Computed values

Q: What does ωB97M-V/C-PCM//B3LYP-D4 give for the NH$_3$-assisted hydrolysis of the Si–Si bond in the silicon cluster model SiF$_3$-SiH$_3$ in aqueous solution (explicit solvation by 3 further H2O, 1 mol dm⁻³ etchant, by an associative mechanism) (remark: this method missed its lab check)?
A: The ΔG$_{RC}$ relative to isolated reactants (T = 25 °C) is 23.6 kJ/mol, the Gibbs free energy of the first transition state (Si-O bond formation and 2 H transfers) relative to the separated reactants at 25 °C is 33.2 kJ/mol, the Gibbs free energy of the first intermediate (adduct) relative to the separated reactants at 25 °C is -26.0 kJ/mol, the Gibbs free energy of TS2 (Si–Si bond cleavage) relative to the separated reactants at 25 °C is 47.9 kJ/mol, the relative Gibbs energy ΔG of INT2 (bond cleaved, incoming group bound to the central atom, 25 °C, separated reactants as zero) is 38.1 kJ/mol and the free energy of the third transition state (2 hydrogen transfers) relative to the isolated reactants at 25 °C is 35.3 kJ/mol.